Computed values

Formula; Symmetry; System; Theory; Result
Y₂PtTe; -; film with its surfaces parallel to the (11-20) planes, about 10 Å thick, orientation given in the ordered crystal's axes, with tin in place of the outermost platinum; hybrid DFT (HSE06); density of states within about 0.2 eV of the Fermi level 0.550 states/eV per atom
Sc₃GaN₄; C2/c; -; DFT (r2SCAN); computed band gap 1.08 eV